Q: What does r2SCAN+rVV10 give for PbOsF7 (P-1)?
A: The mean net atomic charge of Pb from Bader analysis is 1.67 e, the mean net atomic charge of Os from Bader analysis is 2.77 e and the mean net atomic charge of F from Bader analysis is -0.63 e.

Task: estimate the r²SCAN result for CaLaAgGe (#216).
Answer: mean net atomic charge of Ca from Bader analysis 1.35 e, mean net atomic charge of La from Bader analysis 1.39 e, mean net atomic charge of Ag from Bader analysis -1.05 e and mean net atomic charge of Ge from Bader analysis -1.69 e

Q: What does r²SCAN give for Mg14SiBi (P-6m2)?
A: The mean net atomic charge of Mg from Bader analysis is 0.97 e, the mean net atomic charge of Si from Bader analysis is -3.09 e and the mean net atomic charge of Bi from Bader analysis is -2.62 e.

Task: estimate the r²SCAN result for AuAlS2 (#5).
Answer: mean net atomic charge of Au from Bader analysis 0.10 e, mean net atomic charge of Al from Bader analysis 2.34 e and mean net atomic charge of S from Bader analysis -1.22 e

Q: What does r2SCAN+U give for K2UPuO6 (#225)?
A: The mean net atomic charge of K from Bader analysis is 0.86 e, the mean net atomic charge of U from Bader analysis is 3.01 e, the mean net atomic charge of Pu from Bader analysis is 2.49 e and the mean net atomic charge of O from Bader analysis is -1.20 e.

Q: What does r²SCAN give for Zr2MoAl (#123)?
A: The mean net atomic charge of Zr from Bader analysis is 1.06 e, the mean net atomic charge of Mo from Bader analysis is -1.26 e and the mean net atomic charge of Al from Bader analysis is -0.87 e.

Q: What does r²SCAN give for PbTcO4Cl (#31)?
A: The mean net atomic charge of Pb from Bader analysis is 1.51 e, the mean net atomic charge of Tc from Bader analysis is 2.63 e, the mean net atomic charge of O from Bader analysis is -0.86 e and the mean net atomic charge of Cl from Bader analysis is -0.68 e.

Q: What does r²SCAN give for Mg2ZrZn6 (P6/mmm)?
A: The mean net atomic charge of Mg from Bader analysis is 1.56 e, the mean net atomic charge of Zr from Bader analysis is 1.22 e and the mean net atomic charge of Zn from Bader analysis is -0.72 e.

Q: What does r2SCAN+rVV10 give for Rb6H2I3Br (#12)?
A: The mean net atomic charge of Rb from Bader analysis is 0.81 e, the mean net atomic charge of H from Bader analysis is -0.79 e, the mean net atomic charge of I from Bader analysis is -0.81 e and the mean net atomic charge of Br from Bader analysis is -0.84 e.

Task: estimate the r2SCAN+rVV10 result for C11H11ClNO5Re (Pc).
Answer: mean net atomic charge of N from Bader analysis -1.35 e, mean net atomic charge of H from Bader analysis 0.08 e, mean net atomic charge of Re from Bader analysis 1.55 e, mean net atomic charge of C from Bader analysis 0.50 e, mean net atomic charge of O from Bader analysis -1.18 e and mean net atomic charge of Cl from Bader analysis -0.68 e

Task: estimate the r²SCAN result for Nb3Al2N (P4132).
Answer: mean net atomic charge of Nb from Bader analysis 0.65 e, mean net atomic charge of Al from Bader analysis -0.12 e and mean net atomic charge of N from Bader analysis -1.72 e

Task: estimate the r²SCAN result for K2Mg[B6O7(OH)6]2·4H2O (#2).
Answer: mean net atomic charge of K from Bader analysis 0.90 e, mean net atomic charge of Mg from Bader analysis 1.78 e, mean net atomic charge of H from Bader analysis 0.63 e, mean net atomic charge of B from Bader analysis 2.43 e and mean net atomic charge of O from Bader analysis -1.51 e